Calculated properties

In2Ga2Se3Te, ultrathin sheet, strained +0.75% along both in-plane axes
functional: r2SCAN meta-GGA
remark: doubtful
valence band maximum below the vacuum level: 5.57 eV

rhombohedral YAlN2 (R-3m)
functional: HSE06@PBE
calculated lowest direct band-gap energy E_dir: 3.414 eV

rhombohedral Li7SbO6 (R3), +2.4% [1-100]/[11-20] shear strain
functional: r2SCAN meta-GGA
calculated lowest direct band-gap energy E_dir: 4.486 eV

rutile (TiO2), -0.5% (001) biaxial strain
functional: GGA-PBEsol
lowest zone-center optical phonon frequency (negative if imaginary): 78.96 cm⁻¹